DFT results

formula & space group & system & theory & minimum optical phonon frequency ω_min at the Γ point (imaginary modes negative) [cm⁻¹] \\
\hline
Cu₂Si₂Y & I4/mmm, #139 & - & vdW-DF3-opt2 & 110.4 \\
HfS₄Se₆Ti₄ & P3m1, #156 & uniaxial strain ∥ [11̄00]: -3.6% & r2SCAN+D3(BJ) & 15.19 \\